Simulation summary

formula; symmetry; case; theory; result
cubic iron monosilicide (FeSi); Pm-3m; under biaxial strain of -1% in the (111) plane; r2SCAN; wavenumber of the lowest-lying optical phonon at the Brillouin zone centre (negative if imaginary) 316.6 cm⁻¹
orthorhombic Au4 Pd1 Sn3; Pmm2; -; PET-MAD-S 1.6 (machine-learned potential); wavenumber of the lowest-lying optical phonon at the Brillouin zone centre (negative if imaginary) 31.77 cm⁻¹
trigonal S3 Sc2 Y1; P-3m1; -; PBEsol; wavenumber of the lowest-lying optical phonon at the Brillouin zone centre (negative if imaginary) 135.5 cm⁻¹
tetragonal Ni1 Pd2 Ti1; P4/mmm; 6 GPa; r2SCAN; wavenumber of the lowest-lying optical phonon at the Brillouin zone centre (negative if imaginary) 138.5 cm⁻¹
tetragonal Ag2 Cu1 In1; I4/mmm; with the lattice vectors of Pd2CuIn; PBEsol; wavenumber of the lowest-lying optical phonon at the Brillouin zone centre (negative if imaginary) 128.4 cm⁻¹
tetragonal Au1 Ba2 Cu1; P4/mmm; -; PET-MAD-S 1.6 (machine-learned potential); wavenumber of the lowest-lying optical phonon at the Brillouin zone centre (negative if imaginary) 67.54 cm⁻¹
YTlSe2; R-3m; -; PBEsol; "wavenumber of the lowest-lying optical phonon at the Brillouin zone centre (negative if imaginary) 47.21 cm⁻¹; orientationally averaged electronic relative permittivity ε_r,∞ 8.646; orientationally averaged refractive index in the long-wavelength limit 2.941; optical birefringence (extraordinary minus ordinary) 0.145"
Y6Pd2LiZn3; I4mm; -; PBEsol; wavenumber of the lowest-lying optical phonon at the Brillouin zone centre (negative if imaginary) 48.60 cm⁻¹
trigonal Ca1 F6 Sn1; P312; -; r²SCAN+D3(BJ); "wavenumber of the lowest-lying optical phonon at the Brillouin zone centre (negative if imaginary) 81.10 cm⁻¹; orientationally averaged electronic relative permittivity ε_r,∞ 2.054; orientationally averaged refractive index in the long-wavelength limit 1.433; optical birefringence (extraordinary minus ordinary) 0.020"
orthorhombic ordered In0.25Ga0.5Al0.25As; Pmm2; -; LDA; wavenumber of the lowest-lying optical phonon at the Brillouin zone centre (negative if imaginary) 51.27 cm⁻¹
tetragonal Eu1 I1 O4 Sb2; P4/mmm; -; HSE06; wavenumber of the lowest-lying optical phonon at the Brillouin zone centre (negative if imaginary) 48.00 cm⁻¹
rhombohedral ordered Ba0.5Ca0.5Te; R3m; -; r2SCAN; "wavenumber of the lowest-lying optical phonon at the Brillouin zone centre (negative if imaginary) 75.59 cm⁻¹; κ_l,avg (300 K) 3.022 W/mK; lattice thermal conductivity κ_⊥ (normal to c) at 300 K 3.005 W/mK; lattice thermal conductivity in the c direction at 300 K 3.056 W/mK; mean κ_lat of the monoisotopic crystal at T = 300 K 3.075 W/mK"